Calculated properties

formula & symmetry & case & theory & remark & result \\
\hline
Mn2Fe5Co & R3m & Ni substituting for Fe (site 5 of 5), 20% Ni & PBEsol & - & density of states within about 0.4 eV of the Fermi level 1.583 states/eV per atom \\
Cu2ZrS3 & P21/m & - & HSE06+D3 & - & calculated smallest direct gap 1.574 eV \\
InGa4AsSb4 & R3m & - & PET-OMat-S (machine-learned potential) & - & shear modulus (Hill average) 25.68 GPa; Young's modulus (Hill average) 64.43 GPa; elastic constant C11 80.14 GPa; elastic constant C12 26.26 GPa; elastic constant C13 22.57 GPa; elastic constant C33 90.94 GPa \\
CoAl3 & P63/mmc & (0001) surface, 3.7 Å film & BEEF-vdW & - & work function 4.07 eV \\
ordered GaSe$_{0.5}$S$_{0.5}$ & R3m & two-dimensional (2D) nanosheet, 2 monolayers & vdW-DF-C09 & doubtful & ionization potential 5.53 eV \\
LaRu2In2B & P4/mmm & C substituting for B, 1 in 4 & PBEsol & - & substitution energy 0.93 eV \\
Mn$_{9}$Hf$_{2}$Sc & C2/m & neutral Mn on the Hf site (Mn$_{Hf}$), 36-atom cell, chemical potentials of the pure elements & r2SCAN & doubtful: the cell may not be fully relaxed & formation energy 1.34 eV \\
Pd$_{2}$Co$_{7}$Fe$_{3}$ & Pmmm & neutral interstitial H atom (H$_{i}$), 36-atom cell, chemical potentials of the pure elements & PBEsol & - & formation energy -0.16 eV \\